First-principles data

r2SCAN meta-GGA run on V3Mo3Sb2 (R32), (10-11) surface, ending in half a plane of V over VMoSb finished: outer atoms move out from slab middle (V) = -0.37 Å
r2SCAN meta-GGA run on Sc₃PN (001) (Cmcm), top layer half a layer of ScP, then Sc finished: outer atoms move out from slab middle (Sc) = -0.06 Å, outer atoms move out from slab middle (P) = -0.26 Å
r2SCAN meta-GGA run on Co₄Ni (101) (I4/m), top layer Co, then Co and Ni finished: outer atoms move out from slab middle (Co) = -0.17 Å
r2SCAN meta-GGA run on Ta₃ZnN (130) (Cmcm), top layer Zn, then Ta finished: outer atoms move out from slab middle (Zn) = 0.22 Å
r2SCAN meta-GGA run on TiV₂C₂ (011) (Immm), top layer V, then C finished: outer atoms move out from slab middle (V) = -0.12 Å
r2SCAN meta-GGA run on IrCuZn₂ (100) (P4/mmm), top layer half a layer of CuZn, then IrZn finished: outer atoms move out from slab middle (Cu) = -0.23 Å, outer atoms move out from slab middle (Zn) = -0.10 Å
r2SCAN meta-GGA run on delafossite CuScO2 (R-3m), (01-12) surface, ending in O over CuSc finished: outer atoms move out from slab middle (O) = -0.10 Å
r2SCAN meta-GGA run on BaBeF4 (Pnma), (210) surface, ending in F over F and BaBeF finished: outer atoms move out from slab middle (F) = 0.03 Å